First-principles data

Within DFT (r2SCAN), a Zn atom (bonded to 4 O; 3.21 Å from the defect) at an O vacancy holding one H (charge -1; as H on metal; the missing O was bonded to 2 In, 1 Ga and 1 Zn; nearest metals Ga at 1.8 Å, In at 2.1 Å, In at 2.2 Å, Zn at 2.2 Å and In at 3.5 Å) in In-Ga-Zn oxide (amorphous, 5:1:3 metal atomic ratio) (remark: not checked against measurements; a learned potential made the glass; it may ionize in a larger cell; metals trap two of the electrons, and in HSE06 such forms are almost never as stable as charge +1; without the cell's charged background, about 0.2 eV higher per unit of positive charge; with the core hole its sign may differ) is found to have an initial-state Zn 1s binding-energy shift (relative to its element's mean in the defect-free film) of -0.07 eV and an initial-state Zn 1s binding-energy shift (relative to the same atom without the defect) of 0.03 eV. Within DFT (r2SCAN), the He_i defect in orthorhombic ZrSi2 in Cmcm (helium pressure of 1 bar, provided no compound is formed) (remark: not checked against measurements) is found to have a log10 of the solubility in He atoms per host atom (100 °C) of -49.9, a log10 of the solubility in He atoms per host atom (400 °C) of -30.8 and a log10 of the solubility in He atoms per host atom (800 °C) of -21.9. Within rev-vdW-DF2, the transition-state structure for H diffusing into Al3Ti(110) (Al termination) (most weakly bound H adatom at a coverage of 10.0 atoms/nm² (7 per cell), the rest remaining adsorbed, between its most stable surface site and its most stable subsurface site within 2.15 Å of the surface) is found to have a largest displacement of a host atom (in the cell, from all its H atoms together) of 0.47 Å and a strain energy of the host lattice (in the cell, from all its H atoms together) of 0.89 eV. Within r2SCAN ΔSCF on r2SCAN+rVV10 geometries, an F atom (in C4F2; bonded to C; F-C 1.38 Å) of reacted hexafluorobutadiene (split into 4 × F (on Ta) and C4F2 (on Ta)) on bare (110)-oriented tantalum surface (0.81 nm⁻² coverage) (remark: not checked against measurements; other products may be lower) is found to have a core-level F 1s binding-energy shift (relative to F bonded to C in gaseous C4F6, F-C 1.31 Å, after adding the adsorbate-free surface's work function) of -4.67 eV, an initial-state part of the F 1s shift (relative to F bonded to C in gaseous C4F6, F-C 1.31 Å, after adding the adsorbate-free surface's work function) of -1.46 eV and a final-state (screening) part of the F 1s shift (relative to F bonded to C in gaseous C4F6, F-C 1.31 Å, after adding the adsorbate-free surface's work function) of -3.21 eV. Within RPBE//r2SCAN+rVV10, the reaction Mg* + 2 F* + NMe3(g) → Mg vacancy + MgF2(NMe3)(g) at a top Mg atom (originally bonded to 5 F) on MgF2(110) surface (A = 1.58 nm² per surface cell) (remark: not checked against measurements) is found to have an overall reaction energy per atom removed of 3.38 eV. Within RPBE on rescaled rev-vdW-DF2 geometries, a subsurface H interstitial in Ti5Si3(0001) (Si/Ti termination) (most stable subsurface site within 2.15 Å of the surface, 2.1 H per nm²) (remark: the same calculation in rev-vdW-DF2 missed its lab check on pure metals) is found to have an absorption energy (H taken from gaseous ½ H2, negative if exothermic) of -0.33 eV and an energy relative to H on the surface of 0.84 eV. An In atom (with a share of the trapped electrons; neighbours O at 2.13, 2.17, 2.19 and 2.45 Å; nearest metal Zn at 2.73 Å; 1.84 Å from the defect) at an O vacancy (charge 0; the missing O was bonded to 2 In and 2 Zn; nearest metals Zn at 1.7 Å, In at 1.8 Å, In at 2.1 Å, Zn at 2.3 Å and Zn at 3.0 Å) in amorphous In-Zn oxide (In:Zn = 1:1) was studied in r2SCAN ΔSCF (remark: not checked against measurements; a learned potential made the glass), where its core-level In 3d binding-energy shift (relative to its element's mean in the defect-free film) equals -0.44 eV. Within r2SCAN with HSE06 band edges, the Be_Hf defect in zircon-type HfSiO4 (using elemental reference phases for the atomic chemical potentials) (remark: not checked against measurements) is found to have a formation energy with Fermi level in mid gap of 6.68 eV and a most stable charge with Fermi level in mid gap of -2 e. Within PBEsol (partly with r2SCAN force constants) + T-matrix, the Zn_i defect in Ge (neutral charge state) (remark: not checked against measurements; from a small supercell, whose images affect the defect strongly; the host's gap nearly or wholly closes in this functional; sensitive to a small gap between the defect's levels) is found to have a lowest resonant phonon-scattering frequency (sharp or broad, from the scattering phase shifts) of 1.6 THz. the reaction Ni(tmeda)Cl2* + Al(C2H5)3* → Ni(tmeda)Cl* + Al(C2H5)3Cl* on Al-terminated NiAl(100) (tmeda: tetramethylethylenediamine) was studied in harmonic transition-state theory on optB88-vdW//rev-vdW-DF2 (remark: the same calculation in rev-vdW-DF2 missed its lab check on barriers; the barrier may be far too high, as the path may not begin at the reactant's lowest pose), where its log10 of the forward rate constant in s⁻¹ (200 °C, per site at unit coverages) equals 6.3, its log10 of the forward rate constant in s⁻¹ (300 °C, per site at unit coverages) equals 7.5, its log10 of the forward rate constant in s⁻¹ (400 °C, per site at unit coverages) equals 8.3 and its log10 of the backward rate constant in s⁻¹ (300 °C, per site at unit coverages) equals 5.1. a missing Si atom near the SiO2/4H-SiC(1-100) interface (site coordinated to 4 C in the 4H-SiC layer, at a distance of 3.7 Å from interface 1) was studied in hybrid DFT (HSE06) (remark: one site in one model; the defect moves or rebonds away from this site; this method missed its lab check; includes rebonding), where its vertical level above valence band of 4H-SiC (charge 0 to -1) equals 3.01 eV, its relaxation energy after the vertical transition (charge 0 to -1) equals 0.93 eV, its vertical level above valence band of 4H-SiC (charge -1 to 0) equals 1.06 eV, its relaxation energy after the vertical transition (charge -1 to 0) equals 1.02 eV and its mass-weighted displacement ΔQ between the charge states (0/-1) equals 10.0 amu^½ Å. Within r2SCAN ΔSCF on r2SCAN+rVV10 geometries, a surface Al atom (bonded to 6 Al, and to B of the adsorbate; 0.3 Å above the adsorbate-free surface's top heavy atom) beside the adsorbed product of the step B2H6 → H* + B2H5* (B2H6 dissociates at its B-H bond) on bare Al(111) (coverage 0.91 per nm²) (remark: its lab check passed, but had no case like this; the product may have lower forms) is found to have a core-level Al 2p3/2 binding energy (from the Fermi level, calibrated to one measured line) of 72.54 eV, a core-level Al 2p3/2 binding-energy shift (relative to the substrate's own line) of -0.12 eV, an initial-state part of the Al 2p3/2 shift (relative to the substrate's own line) of -0.17 eV and a final-state (screening) part of the Al 2p3/2 shift (relative to the substrate's own line) of 0.05 eV. Within RPBE//rev-vdW-DF2, the decomposition of SiH2Cl2* to SiHCl2* + H* over silicon-terminated NbSi2(10-12) with preadsorbed chlorine (9.1 atoms/nm²) (lateral cell area: 1.53 nm²) (remark: the layer has a lower arrangement that the search missed; the surface itself rearranges; counts from the reactant's rearranged layer; the top may be too high, as its layer is in a higher form than the reactant's; the search may have missed a lower arrangement of the layer; may include a further rebuilding of the surface; the barrier may be far too high, as the top wasn't joined to the reactant; any barrier to entering the layer is left out; no saddle, as the path falls straight to the products) is found to have an energy of the proposed path's top relative to the gas-phase reactant of 2.44 eV. Within rev-vdW-DF2//r2SCAN+rVV10, EtSH adsorbed on fluorinated α-Al2O3(0001), with 5.1 terminal F and 5.1 bridging F per nm² (coverage 0.73 per nm², intact) (remark: not checked against measurements) is found to have an adsorption energy (negative if bound) of -0.90 eV. the reaction Rh(CH2CHCHCH2)(Cp)* → Rh(cyclo[CCHCHCHCH])(CH2CHCHCH2)* + H* on Rh(111) precovered with 1.9 (Cp) per nm² (1.57 nm² cell) was studied in harmonic transition-state theory on r2SCAN+rVV10//rev-vdW-DF2 (remark: the same calculation in rev-vdW-DF2 missed its lab check on clean surfaces' barriers; an adsorbate's ring lies on the surface, and has nearly left its metal; an adsorbed state may be short-lived; the slab's lower magnetic state isn't used; may be too fast, as any rise to the separated fragments isn't counted), where its log10 of the forward rate constant in s⁻¹ (200 °C) equals 9.2, its log10 of the forward rate constant in s⁻¹ (300 °C) equals 9.8 and its log10 of the forward rate constant in s⁻¹ (400 °C) equals 10.2. Within rev-vdW-DF2 + harmonic transition-state theory, carbon ingress at the Al/Ru-terminated (110) face of RuAl (C coverage 1.3 × 10¹⁴ cm⁻², on-surface → subsurface (to 2.15 Å depth), lowest-energy site for each) (remark: not checked against measurements) is found to have a log10 of the rate constant in s⁻¹ (200 °C) of 0.3, a log10 of the rate constant in s⁻¹ (300 °C) of 2.4 and a log10 of the rate constant in s⁻¹ (400 °C) of 3.9. Within r2SCAN on HSE06 geometries, F on O's site next to Hf on Si's site in α-quartz SiO2 in P3221 (charge 0, spin 1/2, about C1 symmetry, nucleus: O with 2 Si at 1.61 to 1.62 Å, 1.61 Å from the atom with the most spin) (remark: this charge is never the stable one; in a test radical the isotropic part was over 25% off the all-electron value) is found to have an isotropic ¹⁷O hyperfine coupling a of -29.2 MHz and an axial ¹⁷O hyperfine coupling b (A∥ = a + 2b) of -5.17 MHz. Within LAK with a full core hole on r2SCAN geometries, an O atom (neighbours Ga at 1.81 Å (which has 4 O), Zn at 1.92 Å (4 O), Ga at 1.95 Å (5 O)) in Ga-Zn-O in the amorphous phase (Ga:Zn at. ratio 1:1) (non-defective cell, melt-quench realization 4, spectrum broadened by 1 eV, photon energies calibrated using the experimental ZnO peak) (remark: such values missed their lab check; a learned potential made the glass) is found to have a peak energy of the O K-edge absorption (5th of 5 peaks) of 546.8 eV. The reaction Zn-O + H2S → Zn-SH + H-O of one molecule with one Zn-O bond in glassy InGaZnO4 (at one 2.06 Å bond picked as typical, with the attacked Zn bonded to 5 O, and the leaving O to 1 Ga, 1 Zn and 2 In at angles of 95°, 104° and 125° to the bond) was studied in r2SCAN+rVV10 (remark: this method missed its lab check on reaction energies; a learned potential made the glass; other bonds change too; the search is unsure in glasses with a metal; the molecule falls apart with no barrier; includes a lasting rearrangement of the glass), where its reaction energy (from the free gas and the empty glass, negative if favourable) equals 1.59 eV. Within hybrid DFT (HSE06), interstitial O atom in the vicinity of the a-ZrO2/a-Al2O3 interface (site in a-Al2O3 at 5.1 Å from interface no. 2, bound to 2 O in the +2 state and to 3 Al in the -2 state) (remark: one site in one model; the defect moves or rebonds away from this site) is found to have a net spin moment (charge state 0) of 0.00 μB, a length of the O atom's shortest bond, to Al (charge state 0) of 1.798 Å and an intrinsic atomic orbital (IAO) charge of the O atom (charge state 0) of -0.89 e. the reaction Al(CH3)3* → Al(CH3)2* + CH3* on Al-terminated γ-TiAl(110) precovered with 8.8 CH3 per nm² (lateral cell area: 1.37 nm²) was studied in RPBE//rev-vdW-DF2 (remark: the surface itself rearranges; an adsorbed state may be short-lived; it may split as it lands; the layer has a lower arrangement that the search missed; the saddle has no imaginary mode on a rigid slab; the layer rearranges into a higher form than its reference, and a lower one may exist; the search may have missed a lower arrangement of the layer; may include a further rebuilding of the surface; the layer is metastable; the reactant is unbound in this method, so this means little), where its activation barrier from the adsorbed reactant equals 3.88 eV. atomic N adsorbed on a free monolayer of MoSe2 (coverage 0.66 per nm², reacted: SeN (with Se from the surface, on Mo)) was studied in rev-vdW-DF2//r2SCAN+rVV10 (remark: not checked against measurements; other products may be lower), where its reactive adsorption energy from the gas (negative if exothermic) equals -3.23 eV. Within PBE0-D3(BJ)//ωB97X-D3(BJ), the gas-phase dissociative electron attachment e⁻ + Y(OH)(OEt)2 → Y(OEt)2⁻ + OH (remark: not checked against measurements) is found to have a thermochemical threshold energy at 0 K of 4.34 eV. Within DD-RSH-CAM, Re on Li's site in ferroelectric LiTaO3 in R3c (remark: this charge state isn't settled) is found to have a distance from the Re atom to its nearest neighbour, O (charge +6) of 1.76 Å, a displacement of the Re atom from the lattice site (charge +6) of 0.22 Å, a distance from the Re atom to its nearest neighbour, O (charge +5) of 1.75 Å, a displacement of the Re atom from the lattice site (charge +5) of 0.22 Å, a distance from the Re atom to its nearest neighbour, O (charge +4) of 1.85 Å and a displacement of the Re atom from the lattice site (charge +4) of 0.23 Å. Within ωB97M-V/SMD//B3LYP-D4, the first transition state in the aqueous oxidation of the Si-H bond of SiH(SiH3)(OH)-H (a cluster model of silicon) by H2O2 (3 further explicit waters, etchant at 1 mol/L, multistep oxidation; at this point: Si-O forms and H transfer) is found to have a Si-H Wiberg bond order (bond to the leaving group) of 0.88, an intrinsic atomic orbital charge on the central Si of 0.89 e, an intrinsic atomic orbital charge on the leaving H of -0.20 e and a Si-O Wiberg bond order (forming bond) of 0.34. Within LAK on r2SCAN geometries, an O atom (bonded to 3 Ga; 3.32 Å from the defect) at an O vacancy holding one H (charge -1; as H on metal; the missing O was bonded to 1 In, 2 Ga and 1 Zn; nearest metals Zn at 1.6 Å, Ga at 2.0 Å, Ga at 2.1 Å, In at 2.5 Å and Ga at 2.9 Å) in amorphous In-Ga-Zn oxide (In:Ga:Zn = 2:3:1) (remark: such values missed their lab check; a learned potential made the glass; it may ionize in a larger cell; metals trap two of the electrons, and in HSE06 such forms are almost never as stable as charge +1) is found to have a quadrupole coupling C_Q of ¹⁷O of 4.93 MHz. Within DFT (r2SCAN), In on Hf's site near the interface of amorphous HfO2 on amorphous InGaZn4O7 (0.6 Å into the amorphous HfO2 from interface 2, at a site bonded to 7 O) (remark: one site in one model; shallow levels aren't counted) is found to have a stable charge with the Fermi level at the VBM of amorphous InGaZn4O7 of 1 e and a stable charge with the Fermi level at the CBM of amorphous InGaZn4O7 of -1 e. Within r2SCAN ΔSCF on r2SCAN+rVV10 geometries, a C atom (bonded to 2 H, N and C) of intact adsorbed EtNH2 on clean Si(100)-p(2×2) with buckled dimers (0.85 nm⁻² coverage) (remark: not checked against measurements) is found to have a core-level C 1s binding-energy shift (relative to C bonded to 2 H, N and C in gaseous EtNH2) of 0.18 eV, an initial-state part of the C 1s shift (relative to C bonded to 2 H, N and C in gaseous EtNH2) of 2.24 eV and a final-state (screening) part of the C 1s shift (relative to C bonded to 2 H, N and C in gaseous EtNH2) of -2.06 eV. the reaction Cu(P(CH3)3)(Cp)* → Cu(P(CH3)3)* + (Cp)* on Al-terminated θ-CuAl2(001) precovered with 3.3 (Cp) per nm² (lateral cell area: 1.83 nm²) was studied in optB88-vdW//rev-vdW-DF2 (remark: the same calculation in rev-vdW-DF2 missed its lab check on clean surfaces' barriers; the barrier may be far too high, as the path may not begin at the reactant's lowest pose; the surface itself rearranges; the layer rearranges into a higher form than its reference, and a lower one may exist; the search may have missed a lower arrangement of the layer), where its activation barrier from the adsorbed reactant equals 0.36 eV. wurtzite Al0.67Sc0.33N with Mg on 2.08% of the cation sites and Si on 2.08% of the cation sites (stress-free, one quasi-random Al30Sc16SiMgN48 cell, lowest unconstrained path found for polarization reversal in 48 formula units) was studied in HSE06 on r2SCAN+rVV10 geometries, where its calculated band gap (at the transition state) equals 3.85 eV. Within hybrid DFT (HSE06), interstitial Ti in Dy2O3 in Ia-3 (with the pure elements as reservoirs) (remark: a lower state may be missing; not converged with the cell's size; a hybrid suits this metal reservoir poorly; the guest's 4f shell is frozen; not checked against measurements) is found to have a formation energy with Fermi level at valence band top (charge -1) of 9.16 eV. A Ga atom (neighbours O at 1.83, 1.86 and 1.87 Å; H at 1.55 Å; nearest metal Ga at 3.04 Å; 1.55 Å from the defect) at an O vacancy with one H 2.9 Å away (charge -1; as H on metal; the missing O was bonded to 3 Ga; the metals nearest to the vacant site are Ga at 1.3 Å, Ga at 1.6 Å, Ga at 2.6 Å, Ga at 3.5 Å and Ga at 3.5 Å) in non-crystalline Ga2O3 was studied in LAK ΔSCF on r2SCAN geometries (remark: not checked against measurements; a learned potential made the glass; metals trap two of the electrons; without the cell's charged background, about 0.2 eV higher per unit of positive charge), where its core-level Ga 2p binding-energy shift (relative to its element's mean in the defect-free film) equals -0.07 eV.